With GGA-PBEsol, we obtain for a neutral tantalum-on-niobium antisite in ordered Ta0.5Nb0.5Ge2 (space group C2/m) (supercell size: 48 atoms) a density of states within about 0.4 eV of the Fermi level of 0.301 states/eV per atom. With BEEF-vdW, we obtain for tin substituting for titanium in Ag3S8Ti3 (space group R-3m) (1 of 6 replaced) a density of states within about 0.4 eV of the Fermi level of 0.335 states/eV per atom. Calculations on ordered Ba0.5Ca0.5CuSi (space group P-3m1) with HSE yield a density of states within about 0.4 eV of the Fermi level of 0.415 states/eV per atom. Calculations on In4NAs3 (space group Amm2) with r²SCAN+D4 yield a density of states within about 0.4 eV of the Fermi level of 0.148 states/eV per atom. Calculations on the neutral boron interstitial in Co5Nb (space group F-43m) (supercell size: 24 atoms) with r²SCAN yield a density of states within about 0.4 eV of the Fermi level of 0.967 states/eV per atom, a spin polarisation near the Fermi level of -51.44 %, a net spin moment of the cell of 26.59 μB and a largest spin moment on one atom of 1.787 μB. Calculations on a neutral silicon-on-silver antisite in AgBaMg2Si (space group I4mm) (supercell size: 25 atoms) with HSE yield a density of states within about 0.4 eV of the Fermi level of 0.320 states/eV per atom. Calculations on a neutral aluminum-on-tin antisite in AlLa9Sn2 (space group P4/mmm) (supercell size: 24 atoms) with HSE12s yield a density of states within about 0.4 eV of the Fermi level of 0.995 states/eV per atom. With r²SCAN, we obtain for a neutral copper-site vacancy in AlCu2Hf (space group P6_3/mmc) (supercell size: 32 atoms) a density of states within about 0.4 eV of the Fermi level of 0.375 states/eV per atom.